{"formula": "Li₂PdF₆", "sg": "P4₂/mnm", "xc": "r2SCAN", "F₂ release energy [eV per molecule]": 3.74, "mass of F₂ liberated in step 1 per unit mass of starting material [%]": 16.2}
{"formula": "Ca₂SbF₄", "sg": "P-3m1", "case": "species: F2", "xc": "r2SCAN", "F₂ release energy [eV per molecule]": 10.54, "mass of F₂ liberated in step 1 per unit mass of starting material [%]": 13.7}
{"formula": "Cs₂FeF₆", "sg": "I4/mmm", "xc": "r2SCAN+U", "F₂ release energy [eV per molecule]": 1.57, "mass of F₂ liberated in step 1 per unit mass of starting material [%]": 4.4}
{"formula": "ZnCrF₇", "sg": "Imma", "xc": "r2SCAN+U", "F₂ release energy [eV per molecule]": 0.96, "mass of F₂ liberated in step 1 per unit mass of starting material [%]": 7.6}
{"formula": "PdSnF₈", "sg": "Imm2", "xc": "r2SCAN", "F₂ release energy [eV per molecule]": 1.76, "mass of F₂ liberated in step 1 per unit mass of starting material [%]": 5.0}
{"formula": "K₂CrF₆", "sg": "P6₃mc", "xc": "r2SCAN+rVV10", "remark": "the crystal is unstable", "F₂ release energy [eV per molecule]": 4.33}
{"formula": "RbBaCoF₆", "sg": "F-43m", "xc": "r2SCAN+U", "F₂ release energy [eV per molecule]": 3.74, "mass of F₂ liberated in step 1 per unit mass of starting material [%]": 4.8}
{"formula": "SrRhF6", "sg": "R-3m", "xc": "r2SCAN", "F₂ release energy [eV per molecule]": 3.25, "mass of F₂ liberated in step 1 per unit mass of starting material [%]": 6.2}